First-principles data

We ran r2SCAN on LuPb$_{3}$ (Pm$\bar{3}$m) and found that its Lu 5d orbital occupancy per atom is 2.0, its lutetium 5d band centre (filled states only, Fermi level at zero) is -2.80 eV, its Lu 4f orbital occupancy per atom is 14, its lutetium 4f band centre (filled states only, Fermi level at zero) is -6.29 eV, its Pb 6s orbital occupancy per atom is 1.7 and its lead 6s band centre (filled states only, Fermi level at zero) is -8.49 eV. We ran r2SCAN+rVV10 on LiCr2TiSe6 (P-3m1) and found that its Cr 3d orbital occupancy per atom is 4.8, its chromium 3d band centre (filled states only, Fermi level at zero) is -1.99 eV, its Ti 3d orbital occupancy per atom is 2.7, its titanium 3d band centre (filled states only, Fermi level at zero) is -2.86 eV, its Se 4p orbital occupancy per atom is 4.6 and its selenium 4p band centre (filled states only, Fermi level at zero) is -2.79 eV. We ran r2SCAN on Eu$_{3}$GdAl$_{8}$ (R3m) and found that its Gd 4f orbital occupancy per atom is 7.0, its gadolinium 4f band centre (filled states only, Fermi level at zero) is -5.35 eV, its Al 3p orbital occupancy per atom is 2.1 and its aluminum 3p band centre (filled states only, Fermi level at zero) is -2.85 eV. We ran r2SCAN+rVV10 on Cs$_{2}$CaCdBr$_{6}$ (P$\bar{3}$m1) and found that its Cs 5p orbital occupancy per atom is 6.0, its band center ε_5p − E$_{VBM}$ of occupied Cs states is -6.60 eV, its Cd 4d orbital occupancy per atom is 10, its band center ε_4d − E$_{VBM}$ of occupied Cd states is -7.01 eV, its Br 4p orbital occupancy per atom is 5.7 and its band center ε_4p − E$_{VBM}$ of occupied Br states is -1.12 eV. We ran r2SCAN on HfTiRu (Imma) and found that its Hf 5d orbital occupancy per atom is 3.0, its hafnium 5d band centre (filled states only, Fermi level at zero) is -1.79 eV, its Ti 3d orbital occupancy per atom is 2.9, its titanium 3d band centre (filled states only, Fermi level at zero) is -1.71 eV, its Ru 4d orbital occupancy per atom is 7.3 and its ruthenium 4d band centre (filled states only, Fermi level at zero) is -2.64 eV. We ran r2SCAN on Mn$_{2}$Pu$_{3}$N$_{6}$ (I4/mmm) and found that its N 2p orbital occupancy per atom is 3.9 and its nitrogen 2p band centre (filled states only, Fermi level at zero) is -3.83 eV. We ran r2SCAN on Zr$_{6}$RhZn (R$\bar{3}$) and found that its Zr 4d orbital occupancy per atom is 3.2, its zirconium 4d band centre (filled states only, Fermi level at zero) is -1.51 eV, its Rh 4d orbital occupancy per atom is 8.2, its rhodium 4d band centre (filled states only, Fermi level at zero) is -2.89 eV, its Zn 3d orbital occupancy per atom is 9.9 and its zinc 3d band centre (filled states only, Fermi level at zero) is -6.91 eV. We ran r2SCAN+U+rVV10 on MnZrF6·5H2O (C2) and found that its H 1s orbital occupancy per atom is 0.3, its band center ε_1s − E$_{VBM}$ of occupied H states is -7.90 eV, its F 2p orbital occupancy per atom is 5.6 and its band center ε_2p − E$_{VBM}$ of occupied F states is -4.17 eV. When TiSiTe$_{3}$ (R$\bar{3}$) is calculated with r2SCAN+rVV10, the Ti 3d orbital occupancy per atom is 2.7, the band center ε_3d − E$_{VBM}$ of occupied Ti states is -1.67 eV, the Si 3p orbital occupancy per atom is 2.6, the Te 5s orbital occupancy per atom is 1.8, the band center ε_5s − E$_{VBM}$ of occupied Te states is -11.21 eV and the Te 5p orbital occupancy per atom is 4.4. We ran r2SCAN+U+rVV10 on Co(NH$_{3}$)$_{2}$Cl$_{2}$ (C2/m) and found that its Cl 3p orbital occupancy per atom is 5.7 and its band center ε_3p − E$_{VBM}$ of occupied Cl states is -1.97 eV. We ran r2SCAN+U on Ba$_{2}$CuMoO$_{6}$ (C2) and found that its Ba 5p orbital occupancy per atom is 5.9, its band center ε_5p − E$_{VBM}$ of occupied Ba states is -10.91 eV, its Cu 3d orbital occupancy per atom is 9.2, its band center ε_3d − E$_{VBM}$ of occupied Cu states is -3.45 eV, its Mo 4d orbital occupancy per atom is 3.3 and its band center ε_4d − E$_{VBM}$ of occupied Mo states is -4.46 eV. When RbNa$_{2}$YCl$_{6}$ (R3) is calculated with r2SCAN+rVV10, the Rb 4p orbital occupancy per atom is 6.0, the band center ε_4p − E$_{VBM}$ of occupied Rb states is -8.17 eV, the Y 4d orbital occupancy per atom is 1.6, the Cl 3p orbital occupancy per atom is 5.6 and the band center ε_3p − E$_{VBM}$ of occupied Cl states is -0.95 eV.